Calculated properties

formula, theory, Sn-Br bond length to the leaving ligand in the reactant [Å], total Wiberg-Mayer bond order to the dissociating ligand, inverse compliance constant of the breaking bond [N/m], Bader charge of the leaving ligand in the reactant [e], vertical electronic dissociation energy (unrelaxed fragments) [kJ/mol]
the gas-phase reaction SnCl3Br → SnCl3 + Br, PBE0-D3(BJ), 2.433, 0.91, 213, -0.43, 309